Simulation summary

Task: estimate the r²SCAN+rVV10 result for the reaction Ti-O + H2O → Ti-OH + H-O of one molecule with one Ti-O bond in a-TiO₂ (transition structure for attack on a 1.92 Å bond picked for a low-energy TS, target Ti 5-fold coordinated by O, leaving O 3-fold by Ti at 105° and 114° to the bond) (remark: a learned potential made the glass; other bonds change too; the attacked bond doesn't fully break).
Answer: q_Bader(attacked Ti) 2.30 e, Bader charge on the leaving O atom -1.30 e, net atomic charge of the molecule's O from Bader analysis -1.26 e and Bader charge of the transferred hydrogen 0.66 e